First-principles data

Al_Li in trigonal NbLiO3 was studied in r2SCAN with HSE06 band edges (remark: further charges may be stable), where its ZPL energy for hole capture by the +1 charge state equals 4.41 eV, its relaxation energy for hole capture in charge state +1 equals 0.76 eV, its ⟨ħω⟩ (h⁺ capture, initial q = +1) equals 88 meV, its lower-bound Huang-Rhys factor for capture of a hole by the defect with charge +1 equals 8.6, its classical hole capture barrier (q = +1) equals 4.41 eV and its PL peak position for radiative hole capture by the +1 charge state equals 3.65 eV.